Computed values

Within DFT-r2SCAN, the (100) facet of GaAl<sub>2</sub>P<sub>3</sub> (Imm2) (5.8 Å film) is found to have an electron affinity χ of 5.1 eV. Within DFT-PBEsol, HfTiO<sub>4</sub> (hafnium titanate) (P2<sub>1</sub>/m) is found to have a cell parameter a of 6.175 angstrom, a lattice parameter b of 3.849 angstrom and a length of lattice vector c of 9.274 angstrom.